| compound | space group | system | theory | remark | result |
|---|---|---|---|---|---|
| ZrN | Fm-3m, cubic | in tension along [210], other stresses relaxed | r2SCAN meta-GGA | - | stiffness of the softest long-wavelength acoustic wave (at 12.5% tensile strain) 49.5 GPa |
| pristine (10-10) face of GaN | - | ordered monolayer of the phosphonic acid C2H7O3P (R-PO(OH)2 → RPO3H* + H*, R = ethyl, H* on a surface anion), 2.43 molecules per nm², 2 per cell | rev-vdW-DF2 | this kind of calculation missed its lab check; protons moved, so the layer isn't quite the equation's product | monolayer thickness (from the uncoated surface's top atom to the molecules', not counting H) 4.1 Å |
| Rh monomer on Nb(110) | - | - | r2SCAN+rVV10 | this method missed its lab check on metal adatoms | adsorption energy from the free atom (negative if bound) -6.162 eV |
| wurtzite ZnO | P6_3mc, hexagonal | complex of lithium in an interstitial position and nitrogen substituting for oxygen, charge +1, spin 1/2, about Cs symmetry, nucleus: Zn with 3 O at 1.93 to 1.94 Å and 1 N at 2.18 Å, 2.18 Å from the atom with the most spin | PBEsol on HSE06 geometries | - | quadrupole coupling eQVzz/h of ⁶⁷Zn 29.3 MHz; net spin on the atom (in its Voronoi cell) 0.059 electrons |
| 4H-SiC | P63mc | Ge on Si's site next to Mg on Si's site, on the hexagonal site of Si and the quasi-cubic site of Si, net spin 2 μB at charge 0 and 1 μB at charge -1 | r2SCAN meta-GGA | the pair isn't bound at some charges | mass-weighted displacement ΔQ between the charge states (0/-1) 0.53 amu^½ Å; largest displacement of an atom between the charge states (0/-1) 0.04 Å |
| gas-phase addition MoO2Cl2 + SiH3N(CH3)2 → MoO(N(CH3)2)(SiH3O)Cl2 | - | - | ωB97X-D3(BJ) | - | Hirshfeld charge on the Mo in the first reactant 0.89 e; Si-N distance (reacting bond in the second reactant) 1.72 Å; Si-N Mayer bond order (reacting bond in the second reactant) 1.11; Hirshfeld charge on the Si in the second reactant 0.34 e |
| A-type La2O3 | - | copper substituting for lanthanum, charge -2 | r2SCAN meta-GGA | - | Bader charge of La (mean over 2 atoms 3.6 Å from the defect's centre) 2.06 e; Bader charge of La (one atom 3.8 Å from the defect's centre) 2.10 e; Bader charge of O (one atom 3.9 Å from the defect's centre) -1.37 e; Bader charge of O (one atom 4.1 Å from the defect's centre) -1.37 e; Bader charge of O (one atom 4.2 Å from the defect's centre) -1.37 e; Bader charge of La (one atom 5.2 Å from the defect's centre) 2.08 e |
| Ti at the coincidence interface of Ir(111) with N-terminated WC-type TaN(0001) | - | most stable site, one solute atom per 1.02 nm², matched at 16:13 surface cells, rotated by 13.9°, TaN strained by 2.7% and 2.7% | r2SCAN meta-GGA | an idealized interface, with no sites tried inside the TaN | shortest Ti-N distance from the solute 2.05 Å; shortest Ti-Ir distance from the solute 2.63 Å; Bader charge of the Ti solute 1.74 e; Voronoi volume of the Ti solute 13.5 Å³ |
| short-circuited TiN(111)/Hf0.5Zr0.5O2(001)/TiN(111) capacitor with a polar Pca2_1 film and Ti-terminated electrodes | - | 8 cation planes thick, ordered alloy, rock-salt TiN strained to fit the film, abrupt single-domain model, polarization counted from cubic fluorite, with Y in place of all the outermost cations and 1/2 O removed for each outermost cation at its top interface, at the bottom electrode | r2SCAN+rVV10 | this method missed its lab check; includes any change in the interface's bonding | change in the electron barrier on polarization switching (pointing away from the electrode minus toward it) 0.45 eV; effective screening length 0.047 Å |
| a 6-atom Re cluster on bare MgO(100) | - | unreacted with the surface | r2SCAN+rVV10 | this method missed its lab check | energy of the heaped or upright form less the flat-lying form -2.92 eV |
| Li-Hf codoped zincblende GaN with 12.5% and 25% of the cations replaced, respectively | - | stress-free, one quasi-random Ga30Hf12Li6N48 cell | HSE06 on r2SCAN+rVV10 geometries | not checked against measurements | energy relative to the wurtzite phase 108.3 meV per formula unit |
| o-HfO2 | Pca2_1, orthorhombic | complex of nitrogen substituting for oxygen and aluminum substituting for hafnium, charge +3, spin 1/2, on the O site with 3 Hf at a mean 2.10 Å, about C1 symmetry, nucleus: Al with 4 O at 1.79 to 1.89 Å, 1 N at 1.95 Å and 2 Hf at 2.89 to 2.91 Å, part of the defect, 1.95 Å from the atom with the most spin | PBEsol on HSE06 geometries | the electron may be partly the host's own; the isotropic part lacks core polarization | isotropic ²⁷Al hyperfine coupling a 37.9 MHz; axial ²⁷Al hyperfine coupling b (A∥ = a + 2b) 5.16 MHz |
| a-GaZnO (Ga:Zn = 2:1) | - | Zn atom (neighbours O at 1.92, 2.07, 2.08 and 2.11 Å; nearest metal Zn at 2.86 Å; 4.23 Å from the defect) at an O vacancy holding one H (charge 0; as H on metal; the missing O was bonded to 2 Ga and 1 Zn; nearest metals Zn at 1.7 Å, Ga at 2.1 Å, Ga at 2.5 Å, Ga at 3.0 Å and Ga at 3.2 Å) | HSE06 on r2SCAN geometries | a learned potential made the glass; it may ionize in a larger cell; this form is never the stable one in HSE06 | net s spin on the atom (in its PAW sphere) 0.001 electrons; net p spin on the atom (in its PAW sphere) 0.000 electrons; net d spin on the atom (in its PAW sphere) 0.000 electrons |
| ordered AlSb0.5As0.5 | P-4m2, tetragonal | boron in an interstitial position, an ordered alloy | r2SCAN+rVV10 with HSE06 band edges | a lower state may be missing | highest stable charge 1 e; lowest stable charge -1 e |
| α-cristobalite SiO2(101) with 4.9 single silanols per nm² | - | band of the O-H stretch of OH bonded to Hf and Si (one mode per cell) at the reacting site after the step Hf-O-H* + SiH(NMe2)3 → Hf-O-SiH(NMe2)2* + HNMe2 (earlier: HfCl4 binds at O-H and loses Cl as HCl, then H2O replaces the grafted group's Cl with OH, releasing HCl (three times)), 1.6 nm² cell | DFT (PBEsol) | not checked against measurements; the product may have lower forms | infrared intensity (per cell, field normal to the surface) 12 km/mol |
| a-GaZnO (Ga:Zn = 1:5) | - | O atom (bonded to 1 Ga and 3 Zn; 3.41 Å from the defect) at an O vacancy (charge 0; the missing O was bonded to 2 Ga and 1 Zn; nearest metals Ga at 1.6 Å, Ga at 1.8 Å, Zn at 2.5 Å, Zn at 3.0 Å and Zn at 3.4 Å) | r2SCAN meta-GGA | not checked against measurements; a learned potential made the glass; with the core hole its sign may differ | initial-state O 1s binding-energy shift (relative to its element's mean in the defect-free film) 0.12 eV; initial-state O 1s binding-energy shift (relative to the same atom without the defect) -0.12 eV |